Within HSE06 (partly with r²SCAN force constants) + T-matrix and Boltzmann transport, a substitutional Ga impurity at the C site in beta-CSi (q = +1, S = 2/2, without phonon–carrier scattering, n_def = 1×10²⁰ cm⁻³) (remark: the same calculation in r2SCAN missed its lab check on dopants that give free carriers; the defect's scattering is probably a little low; leaves out scattering by the defect's spin or reorientation; may not be converged in the phonon mesh; rough, as its electronic state depends on the k-points) is found to have a phonon thermal conductivity kph at room temperature for a Casimir length of 20 nm of 26.8 W/(m K), a phonon thermal conductivity kph at room temperature for a Casimir length of 100 nm of 51.7 W/(m K) and a phonon thermal conductivity kph at room temperature for a Casimir length of 1000 nm of 77.9 W/(m K).